According to ωB97M-V/C-PCM//B3LYP-D4, the water-induced splitting of the Si–N linkage of Si(NH2)2(OH)-NHSiH3 (a molecular model of silicon nitride) in aqueous media (extra explicit H2O: 4, medium: pure water, mechanism: associative) (remark: this method missed its lab check) has a free energy of adduct intermediate IM3 with respect to the isolated reactants at 25 °C of 35.9 kJ/mol, a ΔG(INT4) vs. separated reactants (adduct, 25 °C) of 32.7 kJ/mol, a free-energy difference at 25 °C (fifth transition state, with Si–N cleavage, minus separated reactants) of 41.9 kJ/mol and a Gibbs free energy change from the separated reactants to the product complex at 25 °C of -24.4 kJ/mol. At the ωB97M-V/C-PCM//B3LYP-D4 level, the aqueous cleavage of the Si-O bond of SiF-O at a corner of the prism Si6O9, on the edge between its two triangles, whose other corners bear H (a cluster model of SiO2) by water (extra explicit H2O: 3, medium: pure water, mechanism: associative) (remark: this method missed its lab check) shows a free energy of adduct intermediate IM3 with respect to the isolated reactants at 25 °C of 61.4 kJ/mol, a Gibbs free energy of the fourth transition state (Si-O bond cleavage) relative to the separated reactants at 25 °C of 63.8 kJ/mol and a Gibbs free energy change from the separated reactants to the product complex at 25 °C of 15.3 kJ/mol. According to r2SCAN-D4/SMD//B3LYP-D4, Si-O scission by HF(aq) in SiF3-OZr(OH)3 (Zr silicate cluster) (plus 3 explicit H2O, etchant conc. 1 M, proceeding associatively) (remark: this method missed its lab check; includes the metal's uptake of water; the metal may hold too few waters; forms with a further bridge, which can be much lower, were left out) has a free energy of adduct intermediate IM3 with respect to the isolated reactants at 25 °C of -52.8 kJ/mol, a ΔG(INT4) vs. separated reactants (adduct, 25 °C) of -49.1 kJ/mol, a free-energy difference at 25 °C (fifth transition state, with Si–O cleavage, minus separated reactants) of -27.4 kJ/mol and a Gibbs free energy change from the separated reactants to the product complex at 25 °C of -48.0 kJ/mol.